Computed values

compound	symmetry	functional	remark	result
YAgO (yttrium silver oxide)	#64	DFT-r2SCAN	metallic, and in good metals electrons carry most of the heat	bulk over shear modulus 2.84; longitudinal sound speed 4.26 km/s; transverse sound speed 2.08 km/s; mean sound speed 2.34 km/s; Debye temperature 264 K; minimum lattice thermal conductivity 0.67 W/(m K)
Cs13Nb2In6As10	P-1	r2SCAN+rVV10	-	hole mass (at 27° from the normal to the bc plane) 6.2 m_e; hole mass (at 11° from [1−11]) 7.1 m_e; hole mass (at 16° from b) 21 m_e